According to PET-OMat-S (machine-learned potential), intermetallic Fe6Co4NiPt (space group C2/m) (remark: doubtful: the cell and its end members may not have kept one structure) has an enthalpy of mixing ΔH_mix from the Cmmm end members Fe3Co2Ni and Fe3Co2Pt of 4.810 meV atom⁻¹.